Computed values

Ir4In3Pb3 (space group P2/m), 1 + 1 superlattice / PBEsol / elastic Debye temperature: 196.1 K
L12 PtCo3 / EAM (force field) / volume: 11.9 Å³/atom